{"formula": "4H hexagonal Ag", "xc": "PET-OMat-S (machine-learned potential)", "frequency of the highest optical mode at Γ in the computed cell [cm⁻¹]": 157.8}
{"formula": "LuAsO4", "sg": "No. 141", "case": "Mo-for-As substitution (MoAs), 1 of 8 replaced", "xc": "DFT (PBE)", "calculated largest spacing between adjacent energy levels near the Fermi level [eV]": 3.446, "calculated gap between the highest occupied and lowest unoccupied levels [eV]": 0.000}
{"formula": "ordered Sc0.5Al0.5N(11-20) surface", "sg": "No. 156", "case": "t_film = 5.0 Å", "xc": "DFT (PBEsol)", "E_surf [J/m^2]": 1.72}
{"formula": "TaNbP2", "sg": "Pmm2", "case": "(010) surface, 5.0 Å film", "xc": "DFT (PBEsol)", "density of electronic states g(E) within roughly 0.2 eV on either side of the Fermi level [states/eV per atom]": 0.886}
{"formula": "CdZnSSe", "sg": "No. 160", "xc": "DFT (PBEsol)", "lattice constant a [Å]": 4.051, "cell length c [Å]": 19.89}
{"formula": "HfTi5N6", "sg": "No. 12", "xc": "MACE-MPA-0 (machine-learned potential)", "softest optical mode frequency at q = 0 (negative if unstable) [cm⁻¹]": 133.5}
{"formula": "VMoCo2Si2(100) surface", "sg": "No. 31", "case": "t_film = 3.5 Å", "xc": "DFT (PBEsol)", "density of electronic states g(E) within roughly 0.2 eV on either side of the Fermi level [states/eV per atom]": 1.214}
{"formula": "ThCu2Si2", "sg": "P4/nmm", "case": "(100) surface, 6.1 Å film", "xc": "r2SCAN+SOC", "remark": "doubtful: it includes the strain energy of another functional's geometry", "E_surf [J/m^2]": 1.56}
{"formula": "ordered Ca2Si0.5Ge0.5", "sg": "No. 123", "case": "Bi-for-Ge substitution (BiGe), 1 of 4 replaced", "xc": "DFT (PBEsol)", "remark": "doubtful", "total spin moment per cell [μ_B]": 0.133, "maximum atom-resolved spin moment [μ_B]": 0.001}
{"formula": "InN", "xc": "HSEsol", "calculated energy band gap [eV]": 0.63, "expt.": "band gap = 0.7 eV (300 K, direct)"}
{"formula": "In2Ga2SSe3", "sg": "No. 8", "xc": "DFT-LDA", "directional harmonic mean hole mass ⟨1/mh*⟩⁻¹ [m_e]": 0.145}
{"formula": "Ge2SeTe", "sg": "P21/m", "xc": "rev-vdW-DF2", "average interlayer spacing [Å]": 11.74}
{"formula": "Sr2ZrSnO6", "sg": "No. 87", "case": "Na-for-Sr substitution (NaSr), 1 of 6 replaced", "xc": "DFT (PBEsol)", "remark": "doubtful: the moment doesn't fit the electron count, so bands are partly filled on this k-mesh", "total spin moment per cell [μ_B]": 0.765, "maximum atom-resolved spin moment [μ_B]": 0.063}
{"formula": "WSiGe(010) surface", "sg": "No. 59", "case": "t_film = 8.0 Å", "xc": "PET-OMat-S (machine-learned potential)", "E_surf [J/m^2]": 1.65}
{"formula": "CaCN2", "sg": "No. 166", "case": "neutral C-on-N antisite defect (CN), 32-atom supercell, referenced to the pure elements", "xc": "SevenNet-l3i5 (machine-learned potential)", "defect formation energy [eV]": 3.37}
{"formula": "ZrTiGe2Si2", "sg": "No. 22", "xc": "PET-OMAD-S (machine-learned potential)", "atomic volume [Å3/atom]": 15.9}
{"formula": "H4Pb2CuO4Br2", "sg": "No. 99", "xc": "SevenNet-0 (machine-learned potential)", "atomic volume [Å3/atom]": 16.4}
{"formula": "SbVSe4", "sg": "No. 187", "xc": "DFT-LDA", "density of electronic states g(E) within roughly 0.4 eV on either side of the Fermi level [states/eV per atom]": 0.591, "spin polarisation of the electronic states near the Fermi level [%]": -11.80, "maximum atom-resolved spin moment [μ_B]": 0.783}
{"formula": "PtPdTe4(001) surface", "sg": "No. 14", "case": "t_film = 13.3 Å", "xc": "DFT (r2SCAN)", "calculated energy band gap [eV]": 0.00}
{"formula": "PbSiCSn", "sg": "No. 8", "xc": "SevenNet-0 (machine-learned potential)", "atomic volume [Å3/atom]": 23.4}
{"formula": "SnC", "sg": "No. 186", "case": "neutral C vacancy (VC) (site 1 of 2), 32-atom simulation cell, Sn-rich chemical potentials", "xc": "DFT (PBEsol)", "defect formation energy [eV]": 1.89}
{"formula": "VRuO4", "sg": "P21/c", "case": "(010) surface, 7.1 Å film", "xc": "DFT (PBE)", "calculated energy band gap [eV]": 0.00}
{"formula": "ordered Mg0.5Zn0.5F2(100) surface", "sg": "No. 113", "case": "t_film = 4.7 Å", "xc": "HSE06@PBE", "calculated energy band gap [eV]": 7.09}
{"formula": "ordered Sn0.375Si0.375Ge0.25", "sg": "No. 1", "xc": "optB86b-vdW", "calculated energy band gap [eV]": 0.00}